Computed values

- SiO₂ (amorphous, surface OH: 4.1 nm⁻²), band of the bend of OH bonded to Si (mixed with the Si-O stretch of OH bonded to Si; the 2nd highest in wavenumber of 4 such; one mode per cell) at the reacting site after the step O-H* + O-MoCl4* → (O)2MoCl3* + HCl (earlier: MoCl5 binds at O-H and loses Cl as HCl), slab model with a cell area of 1.5 nm²: r²SCAN+rVV10 (remark: not checked against measurements; one small patch, and a learned potential made the glass; the product may have lower forms) integrated IR absorption intensity per cell, polarised along the surface normal 41 km/mol
- p(2×2) asymmetric-dimer phase of bare Si(100), band of the rock of CH3 bonded to Si (mixed with the antisymmetric Si-C stretch of CH3 bonded to Si; the 2nd highest in wavenumber of 3 such; 2 modes per cell) at the reacting site after the step SiMe3(NMe2) → SiMe3* + NMe2*, slab model with a cell area of 1.2 nm²: PBEsol (remark: not checked against measurements; the product may have lower forms) integrated IR absorption intensity per cell, polarised along the surface normal 1.7 km/mol
- hydroxylated monoclinic HfO₂(1̄11) with terminal and bridging OH densities of 2.3 and 2.3 nm⁻² respectively, band of the torsion of OH bonded to Hf (mixed with the Hf-O stretch of OH bonded to Hf; one mode per cell) at the reacting site before the step OH* + EtSH → SEt* + H2O, slab model with a cell area of 1.3 nm²: r²SCAN+rVV10 (remark: not checked against measurements) integrated IR absorption intensity per cell, polarised along the surface normal 62 km/mol
- β-Si3N4(0001) with 6.0 Cl and 6.0 NH per nm², band of the antisymmetric Si-N stretch of NH bonded to two Si (mixed with the bend of NH bonded to two Si; motion of the slab's own bonds; 9 modes per cell), 1.5 nm² cell: PBEsol (remark: not checked against measurements; rough, from few k-points) in-plane IR intensity per cell (x + y) 2900 km/mol